Simulation summary

Within r2SCAN+rVV10, for the best-conducting or the mean polarisation, hexagonal Ba-Pt compound BaPt [P6_3/mmc] (remark: above a zero of ε1 at 0.24 eV that is too damped to count) is found to have an E_pl of the lowest plasmon mode (best-conducting or average polarization) of 7.74 eV. Within r2SCAN, rhombohedral CsGeAs3O6 [R3m] is found to have a volumetric mass density of 3.67 g/cm^3, an energy relative to the most stable decomposition products of 75 meV per atom and a cohesive energy (E_coh) of 4.15 eV per atom. Within r2SCAN, tetragonal ordered Hg0.5Zn0.5S2C2N2 [I-4] is found to have an E_f of 0.09 eV per atom. Within r2SCAN, cubic CaSn3Te4 (calcium tin telluride) [Pm-3m] is found to have a net magnetic moment μ of 0.00 μ_B/atom. Within r2SCAN+rVV10, tetragonal ordered ZnGe0.5Si0.5As2 [I-4] is found to have a hole effective mass in the heaviest direction of 0.37 m_0, a vertical energy spacing from the valence band edge to the next band below of 0.08 eV, a minimum interband spacing to the next-higher band over near-edge electron states of 0.56 eV, a minimum splitting between the top two valence bands near the VBM of 0.01 eV and an averaged effective mass of the heavier carrier type (electron or hole) of 0.35 m_0. RaCd2As2 [P-3m1] was studied in r2SCAN+rVV10, where its volumetric mass density equals 7.04 g/cm^3 and its cohesive energy (E_coh) equals 2.83 eV per atom. hexagonal Pb3IF5 [P-6m2] was studied in r2SCAN, where its cell volume per atom equals 21.0 A^3/atom. trigonal CaZr2I4Cl2 [P-3m1] was studied in r2SCAN+rVV10, where its net magnetic moment μ equals 0.00 μ_B/atom.